DFT results

ilmenite-type magnesium metagermanate (space group R-3); HSE06 (on a learned potential's structures, which DFT didn't relax again where its forces were small, with any size correction from that potential's own relaxations, and in HSE06's lattice); HSE06-calculated migration energy E_m for 3D diffusion of H_i: 0.872 eV
orthorhombic strontium orthogermanate (Sr2GeO4) (space group Pna21); HSE06 (on a learned potential's structures, which DFT didn't relax again where its forces were small, with any size correction from that potential's own relaxations, and in HSE06's lattice); HSE06-calculated migration energy E_m for 3D diffusion of H_i: 0.973 eV